Compound & Space group & Case & Theory & Remark & Result \\
\hline
ZB GaAs & - & Ti incorporated on the Ga sublattice, charge +1, atom: Ga with 4 As at 2.45 to 2.49 Å, 4.0 Å from the defect & DFT-r2SCAN & - & net Bader charge on Ga in the ground state 0.67 e; defect-induced change in the Bader charge on gallium 0.00 e \\
OH-terminated amorphous InGaZnO$_{4}$ (6.9 OH nm⁻²) & - & Ga atom (in CH3Ga; bonded to C, and to 3 O of the surface) of the adsorbed product of the step O-H* + O-GaMe2* → (O)2GaMe* + CH4 (earlier: GaMe3 binds at O-H and loses Me as CH4), at a coverage of 0.86/nm² & r²SCAN on r²SCAN+rVV10 geometries & one small patch, and a learned potential made the glass; the surface is metastable, as it has a lower form; the product may have lower forms & net Bader charge of the gallium atom in the ground state 1.65 e; atoms-in-molecules (AIM) charge on Ga with the core vacancy present and its charge counted 1.99 e; extra electrons in the adsorbate's Bader volumes with the core hole relative to the ground state (overestimate of charge transfer) 0.40 \\
monoclinic Ga$_{2}$O$_{3}$ & - & F incorporated on the O sublattice adjacent to N incorporated on the O sublattice, charge 0, on the O site with 3 Ga at 1.84 to 1.94 Å and the O site with 4 Ga at 1.87 to 2.07 Å, atom: Ga with 5 O at 1.96 to 2.14 Å and 1 N at 1.97 Å, 2.0 Å from the defect & DFT-r2SCAN & - & net Bader charge on Ga in the ground state 1.94 e; defect-induced change in the Bader charge on gallium -0.06 e \\
wurtzite GaN & P6$_{3}$mc, hexagonal & Sn incorporated on the Ga sublattice adjacent to a native N interstitial, charge 0, atom: Ga with 5 N at 1.94 to 2.00 Å, 2.0 Å from the defect & DFT-r2SCAN & - & net Bader charge on Ga in the ground state 1.70 e; defect-induced change in the Bader charge on gallium 0.09 e \\